DFT results

Task: estimate the DFT (r2SCAN) result for G-lanthanum disilicate (P21/c).
Answer: square root of the a-axis mean-square displacement of La at 298 K 0.079 Å, rms vibrational amplitude of La in the b direction at 298 K 0.080 Å, √⟨u_c²⟩ of La at 298 K 0.075 Å, square root of the a-axis mean-square displacement of Si at 298 K 0.075 Å, rms vibrational amplitude of Si in the b direction at 298 K 0.075 Å and √⟨u_c²⟩ of Si at 298 K 0.071 Å

Q: What does r²SCAN+U give for triclinic SrCaCo(PO4)2 (P-1)?
A: The square root of the a-axis mean-square displacement of Sr at 298 K is 0.109 Å, the rms vibrational amplitude of Sr in the b direction at 298 K is 0.097 Å, the √⟨u_c²⟩ of Sr at 298 K is 0.089 Å, the square root of the a-axis mean-square displacement of Ca at 298 K is 0.099 Å, the rms vibrational amplitude of Ca in the b direction at 298 K is 0.083 Å and the √⟨u_c²⟩ of Ca at 298 K is 0.083 Å.